Formula & Space group & System & Theory & Remark & Result \\
\hline
Mg4CuSi & I422 & - & HSE12 & - & atomic volume 18.7 Å³ per atom \\
CoNi3Si8 & Pm-3m & - & DFT (LDA) & - & atomic volume 12.6 Å³ per atom \\
ordered Be2Ge0.5Sn0.5 & R-3m & - & DFT-r2SCAN & - & formation energy 0.41 eV/atom \\
BeAg2TiSe4 & I-42m & - & DD-RSH-CAM & - & theoretical band gap 1.96 eV \\
CaPdAg & Imma & - & DFT-PBEsol & - & bulk modulus K 88 GPa \\
AgCuHgGeTe4 & I-4 & - & PET-OMat-S (machine-learned potential) & without LO-TO splitting & highest phonon wavenumber at q = 0 (without LO–TO splitting) 206 cm-1 \\
Cs2PbCl2At2 & I4/mmm & at 1.5 GPa & DFT-r2SCAN & without LO-TO splitting & highest phonon wavenumber at q = 0 (without LO–TO splitting) 157 cm-1 \\
In2H2O2SeS & Pm & - & DFT-r2SCAN & - & formation energy -1.10 eV/atom \\